Calculated properties

We ran HSE12s on MnScGe (space group P31m, no. 157) and found that its DOS within ~0.4 eV of E<sub>F</sub> is 0.357 states/eV per atom, its spin polarisation of the electronic states near the Fermi level is -72.74 % and its highest spin moment of any atom is 4.296 μB.

We ran DFT (r2SCAN) on neutral v<sub>Fe</sub> (next to 3 Fe, 1 Mn and 8 Ni) in Ni<sub>4</sub>Fe<sub>3</sub>Mn (space group P2/m, no. 10) (supercell size: 32 atoms) and found that its DOS within ~0.4 eV of E<sub>F</sub> is 0.642 states/eV per atom, its spin polarisation of the electronic states near the Fermi level is -50.81 %, its total spin moment m<sub>s</sub> of the cell is 54.97 μB and its highest spin moment of any atom is 3.589 μB.

When the (100) facet of TiZrAs<sub>2</sub>Te<sub>2</sub> (space group Imm2, no. 44) (slab thickness = 7.2 Å) is calculated with DFT (PBEsol), the DOS within ~0.2 eV of E<sub>F</sub> is 0.493 states/eV per atom.

We ran hybrid DFT (HSE06) on In<sub>4</sub>AuBa<sub>2</sub>Ge<sub>3</sub> (space group P-4m2, no. 115) and found that its DOS within ~0.4 eV of E<sub>F</sub> is 0.325 states/eV per atom.

We ran DFT (r2SCAN) on Na substituting for Zr in ZrAgZn2 (space group P4/mmm) (1 in 8) and found that its substitution energy E<sub>sub</sub> is 1.53 eV.

We ran DFT (r2SCAN) on strontium sulfite (space group P2<sub>1</sub>/m, no. 11) and found that its shortest interatomic distance is 1.531 Å.

When a slab model of the (110) surface of Al<sub>2</sub>CoFe (ca. 8 Å thick, outermost cobalt exchanged for platinum) is calculated with PBEsol+DMFT, the computed E<sub>g</sub> is 0.00 eV.

We ran PET-OMat-S (machine-learned potential) on Cr3Pd7 (space group C2/m) (remark: not the ground state) and found that its E<sub>form</sub> is -0.06 eV per atom.